First-principles data

[DFT (PBEsol)] BaSrAuSb [F-43m]: electron band mass = 0.14 m0
[DFT (r2SCAN)] HfTaSi₂C₄ [P3m1]: enthalpy of formation = -0.17 eV per atom
[SOGGA] CsRb2YI6 [R3] (remark: doubtful): direction-averaged hole mass m_h (harmonic mean) = 4.964 m0
[mBEEF] HfNiCuIn [F-43m]: cell volume per atom = 15.3 Å³/atom